Calculated properties

| crystal | symmetry | system | functional | remark | result |
|---|---|---|---|---|---|
| gaseous BCl(OtBu) | - | name: (tert-butoxo)chloroboron | binary-encounter-Bethe (BEB) theory on Hartree-Fock orbitals with an ωB97M-V threshold | this method missed its lab check | peak value of the total electron ionisation cross-section Q_ion 16.1 Å² |
| AlN(0001), with NH2 on three in four of the top Al atoms and NH3 on the rest | - | band of the Al-N stretch of NH3 bonded to Al (mixed with the motion of the slab's own bonds; wag of NH2 bonded to Al; 5 modes per cell), 1.0 nm² cell | PBEsol | the slab has an unscreened polarization field | average length of the stretching bonds 1.931 Å |
| C-substituted BP (F-43m, 1.56% C occupancy on the B site, 6.7×10²⁰ cm⁻³) | - | periodic dopants in charge state q = 0, undoped lattice parameters from r2SCAN, w/o SOC | LAK on r²SCAN geometries | not checked against measurements | spectral weight of the unfolded band at the Fermi surface 60 %; site-projected band weight on C (Fermi surface) 7.2 %; projected weight of the undoped band on the atom to be replaced, at the Fermi surface 0.6 % |
| aqueous oxidation of the Si-Si bond of SiH-Si under the dimer of a nine-atom cage cut from Si(100) and capped with H (a cluster model of silicon) by peracetic acid | - | 3 additional explicit water molecules, 1 M etchant, stepwise oxidation | LC-ωPBE-D3(BJ)/SMD//B3LYP-D4 | this method missed its lab check; no saddle was found, so a constrained structure stands in for it | free energy of the Si–O bond-forming transition state TS1 relative to the isolated reactants at 25 °C 94.1 kJ/mol |
| clean W(110) single-crystal surface | - | ordered monolayer of the carboxylic acid C7HF5O2 (R-COOH → RCOO* + ½ H2, R = pentafluorophenyl), packing density 4.04 molecules/nm², 2 per supercell | optB88-vdW on rev-vdW-DF2 geometries | this kind of calculation missed its lab check; such changes were mostly too negative; noisy by about 0.05 eV | work-function modification Δϕ due to the coating 0.02 eV |
| polar Pca2₁ phase of Hf0.5Zr0.5O2 with 12.5 cat.% Sc and 6.25 cat.% Mo | - | stress-free, Hf13Zr13Sc4Mo2O64 SQS supercell, one configuration | HSE06 | not checked against measurements | calculated band gap (counting any defect levels) 3.31 eV |
| α-AlF3(01-12) at its sixfold site | - | ligand transfer F* + SiBr4 → Br* + SiFBr3, which hands Br to a top Al atom (originally bonded to 6 F), 1.92 nm² cell | HSE06-D3(BJ)//r²SCAN+rVV10 | r2SCAN+rVV10 missed its lab check on barriers; the saddle may be that of another motion | activation energy from an intermediate 0.30 eV; transition-state energy relative to the separated reactants -0.39 eV; Ea,rev (from the adsorbed products) 0.38 eV |
| diamond-cubic Ge | - | substitutional Cr dopant (CrGe), at the measured lattice, charge -1, spin 3/2, about C3v symmetry, nucleus: Ge with 3 Ge at 2.42 to 2.46 Å and 1 Cr at 2.46 Å, 2.46 Å from the atom with the most spin, mean of 3 alike | r²SCAN on HSE06 geometries | may be spin-contaminated; sensitive to the k-mesh; the isotropic part lacks core polarization | ⁷³Ge isotropic HF parameter a 25.8 MHz; ⁷³Ge anisotropic hf coupling A_aniso (A∥ = A_iso + 2A_aniso) 2.05 MHz |
| zinc-blende GaP | - | Au atom occupying a Ga lattice site (AuGa), charge -1, spin 1/2, about Cs symmetry, nucleus: Au with 4 P at 2.40 to 2.42 Å, part of the defect, 2.42 Å from the atom with the most spin | HSE06 | - | Voronoi spin population of the atom 0.228 electrons; PAW-sphere s spin population of the atom -0.004 electrons; Np↑ − Np↓ in the atom's PAW sphere 0.048 electrons; atomic d spin population ρd (PAW sphere) 0.144 electrons |
| bare TiN(100) | - | ordered monolayer of the phosphonic acid C7H9O3P (R-PO(OH)2 → RPO3H* + ½ H2, R = benzyl), 3.74 molecules per nm², 1 per cell | optB88-vdW on rev-vdW-DF2 geometries | not checked against measurements; noisy by about 0.05 eV | work function of the bare surface 3.20 eV |
| 4H-SiC | P63mc | C on Si's site next to Mg on Si's site, 4H polytype, charge -2, C1 symmetry, local vibrational mode: the 2nd highest of 4, mostly of atoms other than the defect's C, in a phonon gap | r²SCAN | - | fraction of the mode's kinetic energy on one C atom 1.70 Å from the defect C atom 0.24; fraction of the mode's kinetic energy on one C atom 1.71 Å from the defect C atom 0.21; fraction of the mode's kinetic energy on one C atom 1.59 Å from the defect C atom 0.11; fractional contribution of the defect's carbon atom to the kinetic energy of the mode 0.10 |
| surface reaction CHCHCHCHCO(ads) + O(ads) → CCHCHCHCO(ads) + OH(ads) on Pt(111) | - | - | harmonic transition-state theory on r²SCAN+rVV10//rev-vdW-DF2 | the same calculation in rev-vdW-DF2 missed its lab check on barriers | log10 k_fwd (s⁻¹ per site, unit coverages) at 200 °C -2.7; log10 k_fwd (s⁻¹ per site, unit coverages) at 300 °C 0.1; log10 k_fwd (s⁻¹ per site, unit coverages) at 400 °C 2.1; log10(k_rev/s⁻¹) at 300 °C, per site at unit coverages -0.6 |